{"formula": "Ti2VSi2C5", "sg": "P3m1", "xc": "revTPSS", "magnetic moment per atom [μB per atom]": 0.1}
{"formula": "Ir-Rh-Co-Cu compound IrRh2Co2Cu3", "sg": "Fmmm", "xc": "DFT-PBEsol", "remark": "doubtful", "magnetic moment per atom [μB per atom]": 0.6}
{"formula": "Ti5VAlC3 (titanium vanadium aluminum carbide)", "sg": "R3m", "case": "+1% axial strain in the [0001] direction", "xc": "DFT-PBEsol", "magnetic moment per atom [μB per atom]": 0.0}
{"formula": "FeCoC (iron cobalt carbide)", "sg": "P2/m", "case": "↑↑↓↓", "xc": "DFT-PBEsol", "magnetic moment per atom [μB per atom]": 0.0}
{"formula": "VMo2TaSe8 (vanadium molybdenum tantalum selenide)", "sg": "P3m1", "case": "-0.75% axial strain in the [11-20] direction", "xc": "rev-vdW-DF2", "magnetic moment per atom [μB per atom]": 0.1}
{"formula": "Fe5GaIn2", "sg": "P4/mmm", "case": "at 20 GPa", "xc": "DFT-r2SCAN", "magnetic moment per atom [μB per atom]": 1.5}
{"formula": "Ta-Ni compound TaNi7", "sg": "Fm-3m", "case": "uniaxial [110] strain of +3%, laterally clamped", "xc": "DFT-PBEsol", "remark": "doubtful", "magnetic moment per atom [μB per atom]": 0.1}
{"formula": "Co6BSnPb", "sg": "F-43m", "xc": "DFT-PBEsol", "magnetic moment per atom [μB per atom]": 0.3}
{"formula": "V-Ni compound VNi", "sg": "Pm-3m", "xc": "MS-B86bl", "magnetic moment per atom [μB per atom]": 1.1}
{"formula": "CrV2MoO6 (chromium vanadium molybdenum oxide)", "sg": "R3", "case": "under biaxial strain of -2.4% in the (0001) plane, other dimensions fixed", "xc": "DFT-r2SCAN", "remark": "doubtful", "magnetic moment per atom [μB per atom]": 0.1}
{"formula": "Fe-Ga compound Fe5Ga3", "sg": "Cmmm", "xc": "DFT-r2SCAN", "magnetic moment per atom [μB per atom]": 1.4}
{"formula": "FeBi2F8 (iron bismuth fluoride)", "sg": "C2/m", "xc": "PBEsol+U+SOC", "magnetic moment per atom [μB per atom]": 0.4}